According to DFT-r2SCAN, interstitial F at the coincidence interface of Al-terminated θ-CuAl2(001) with Ta-terminated WC-type TaN(0001) (one solute atom per 1.08 nm², matched at 3:15 surface cells, rotated by 15°, TaN strained by 0.1% and -3.7%) (remark: not checked against measurements; an idealized interface, with no sites tried inside the TaN) has a segregation energy at the most stable site, relative to an interstitial site in bulk CuAl$_2$ (negative = favourable) of -0.66 eV.
According to transition-state theory with Eckart tunneling on PW6B95-D3(BJ)//ωB97X-D3(BJ), the gas-phase protolysis InCp + CH3C(O)OH → In(CH3C(O)O) + CpH (remark: the same calculation in ωB97M-V missed its lab check on rates) has a log₁₀ of the rate coefficient in cm³ molecule⁻¹ s⁻¹ at 100 °C in the high-pressure limit of -21.0, a log₁₀ of the rate coefficient in cm³ molecule⁻¹ s⁻¹ at 200 °C in the high-pressure limit of -19.6, a log₁₀ of the rate coefficient in cm³ molecule⁻¹ s⁻¹ at 300 °C in the high-pressure limit of -18.7 and a log₁₀ of the rate coefficient in cm³ molecule⁻¹ s⁻¹ at 400 °C in the high-pressure limit of -18.0.